formula, space group, case, method, remark, result
"Zn-doped GaSb (F-43m, 5.5×10²⁰ cm⁻³, 3.12% of Ga sites substituted)", -, "neutral dopants in a periodic supercell, lattice constants fixed at the undoped r2SCAN+rVV10 values, without SOC", LAK on r2SCAN geometries, not checked against measurements, number of free holes per dopant atom 1
cubic Y2O3, Ia-3, "point defect Ti_{Y}, 0 charge state, spin-1/2, at the Y site with 6 O neighbors at an average distance of 2.28 Å, near-S6 symmetry", PBEsol on HSE06 geometries, -, total spin population on the O atoms 0.12 electrons; total spin population on the Ti atoms 0.85 electrons; total spin population on the Y atoms 0.03 electrons
additional germanium atom in the amorphous Si2N2O matrix, -, "lowest-energy site per supercell, averaged over supercells", DD-PBE0 on r2SCAN geometries, not checked against measurements; a learned potential made the glass; the guest binds to a flaw of the glass in some cells, transition level (+2/0) above Ev 2.29 eV
baddeleyite (ZrO2), -, "(N_{O}–Ca_{Zr}) defect complex, charge +2, spin 1/2, on the O site with 3 Zr at a mean 2.09 Å, about C1 symmetry, nucleus: N with 2 O at 1.33 to 1.37 Å, 2 Zr at 2.48 to 2.58 Å and 1 Ca at 2.94 Å, part of the defect and with the most spin", hybrid DFT (HSE06), -, p-orbital spin population in the atom's PAW sphere 0.473 electrons
α-cristobalite SiO2(101) with 4.9 single silanols per nm², -, "Al atom (bonded to 2 C and 2 Cl) of intact adsorbed [AlMe2Cl]2, coverage 0.61 per nm²", r2SCAN+rVV10, "partly dissociated, with a bond stretched by over 18%", length of the shortest aluminum–carbon bond 1.94 Å; maximum bond distance r_max(Al–C) 1.96 Å; length of the shortest aluminum–chlorine bond 2.22 Å; maximum bond distance r_max(Al–Cl) 2.32 Å; height h above the top non-H atom of the adsorbate-free slab 2.7 Å
Cu substituting for Sc at the coincidence interface of Al3Sc(111) with Ti(0001), -, "one solute atom per 0.87 nm², matched at 1:4 surface cells, rotated by 0°, Ti strained by -1.6% and -1.6%", RPBE, "the same calculation in r2SCAN missed its lab check; an idealized interface, with no sites tried inside the Ti; the conductor would break within itself first", "Rice-Wang ΔW_sep per solute, solute retained on the cleaved Ti surface (< 0 embrittling) 1.19 eV"
Al4Sb3As, P-43m, "S on As's site, an ordered alloy", DD-RSH-CAM + a hydrogenic model with r2SCAN's band mass, "spin-orbit coupling matters here, and is left out; this method missed its lab check", donor level (+1/0) above Ev 1.45 eV; donor level (+1/0) below Ec 0.02 eV
monoclinic HfO2, P21/c, "(Ta_{Hf}–Al_{Hf}) defect complex, charge +1, spin 1/2, about C1 symmetry, nucleus: Al with 6 O at 1.84 to 2.10 Å, part of the defect, 2.08 Å from the atom with the most spin", hybrid DFT (HSE06), "a lower, rearranged state exists; the sign means little, as η is near 1", ²⁷Al CQ -6.17 MHz; η_EFG 0.93
pyridine adsorbed on amorphous Si3N4 with 4.3 F and 4.3 NH per nm², -, "molecular adsorption, coverage 0.86 nm⁻²", RPBE-D3//r2SCAN+rVV10, "not checked against measurements; one small patch, and a learned potential made the glass; the surface is metastable, as it has a lower form", adsorption energy E_ads (negative = exothermic) -0.87 eV
zinc-blende GaAs, F-43m, "As on Ga's site next to O on As's site, charge 0, spin 1/2, about C3v symmetry, nucleus: As with 3 Ga at 2.45 to 2.48 Å and 1 As at 2.49 Å, 2.49 Å from the atom with the most spin, mean of 3 alike", hybrid DFT (HSE06), this charge is never the stable one; the cell is far too small for this state, eQV_zz/h at the ⁷⁵As nucleus 107 MHz; η_EFG 0.05; ∫(ρ↑ − ρ↓) dV over the atom's Voronoi cell 0.034 electrons; atomic s spin population ρs (PAW sphere) 0.005 electrons; p-orbital spin population in the atom's PAW sphere 0.011 electrons; d-orbital spin population in the atom's PAW sphere 0.001 electrons
Ti(N(CH3)2)2Cl2 adsorbed on Si/Ti-terminated C54-TiSi2(131) (axes a < b < c), -, -, r2SCAN+rVV10//rev-vdW-DF2, the same calculation in rev-vdW-DF2 missed its lab check, "E_ads (negative if bound) -3.55 eV; formation energy relative to Ti(s), CH4(g), NH3(g), HCl(g) and H2(g) -3.24 eV"
2H-WSe2 (P63/mmc) with a substitutional Tc_W density of 6.7×10²⁰ cm⁻³ (4.17% of the W sublattice), -, "bulk van der Waals crystal, ordered neutral dopants, lattice fixed at undoped-host r2SCAN+rVV10 values, mm2 (C2v) site, without spin-orbit coupling", LAK on r2SCAN+rVV10 geometries, "not checked against measurements; another form is close in energy, and other methods may prefer it", "calculated mean energy of the in-gap dopant band (majority spin, VBM = 0) 0.65 eV; calculated in-gap impurity band minimum above the VBM (majority spin) 0.50 eV; calculated highest energy of the dopant-induced gap band in the majority spin channel with respect to the VBM 0.72 eV; occupied fraction of the impurity-derived majority-spin gap states 100 %; proportion of the impurity-induced majority-spin gap states residing on technetium 30 %; weight on the first coordination shell of Tc of the majority-spin impurity band (IB) within the bandgap 16 %"
N2H4* → NH2NH* + H* on Mo(110) already carrying 2.7 × 10¹⁴ N(CH3)2/cm², -, 1.12 nm² of surface per periodic cell, harmonic transition-state theory on RPBE//rev-vdW-DF2, any barrier to entering the layer is left out, log10 of the unblocked reaction probability per gas-surface encounter at 300 °C (no blocking by the layer) -4.4
clean Ru(0001) surface after addition of 1.3 O/nm², -, "recoil ejection of Ru from the surface, out-of-plane outward kick to Ru, recoil energy 9.393 eV, surface bonds 9 Ru-Ru and 1 Ru-O, 1.09 Å below the highest atom, 0.76 nm² cell, T 0 K, one MD run", r2SCAN molecular dynamics, -, m(Ru) within the atomic spheres at t = 131.2 fs 3.15 μB; m(Ru) within the atomic spheres at t = 167.2 fs 3.25 μB; m(Ru) within the atomic spheres at t = 209.2 fs 3.30 μB
fragmentation of an isolated AuCl(PF3) molecule into AuCl⁻ and PF3 upon electron attachment, -, -, CCSD(T)//ωB97X-D3(BJ), not checked against measurements, "Eth (thermochemical, 0 K) 0.22 eV"
elementary step PtO(CH2CHCH2)* + * → PtO* + CH2CHCH2* on Pt(111), -, -, harmonic transition-state theory on r2SCAN+rVV10//rev-vdW-DF2, the same calculation in rev-vdW-DF2 missed its lab check on barriers; DFT didn't follow the whole path, log10 k_fwd (s⁻¹) at 200 °C 7.6; log10 k_fwd (s⁻¹) at 300 °C 8.6; log10 k_fwd (s⁻¹) at 400 °C 9.2; base-10 logarithm of the per-site reverse rate constant in s⁻¹ at 300 °C and unit coverages 7.8